Calculated properties

When cubic MoN [Pm-3m, #221] is calculated with DFT-r2SCAN, the first-neighbor distance r(Mo–N) is 2.05 Å. When CaLaBiFeO6 [Pc] is calculated with DFT-r2SCAN, the first-neighbor distance r(Fe–O) is 2.00 Å, the first-neighbor distance r(Bi–O) is 2.21 Å, the first-neighbor distance r(Ca–O) is 2.36 Å and the first-neighbor distance r(La–O) is 2.39 Å.